Calculated properties

Formula & Symmetry & Case & Method & Remark & ⁹¹Zr isotropic hyperfine coupling constant [MHz] \\
\hline
monoclinic ZrO2 & P21/c & Cl on O's site next to Ge on Zr's site, charge 0, spin 1/2, on the O site with 3 Zr at a mean 2.09 Å, about C1 symmetry, nucleus: Zr with 6 O at 2.05 to 2.24 Å and 1 Cl at 2.44 Å, 4.57 Å from the atom with the most spin & HSE06 hybrid DFT & this charge is never the stable one; the isotropic part is numerically unsure by about 3 MHz; the isotropic part lacks core polarization & -9.94 \\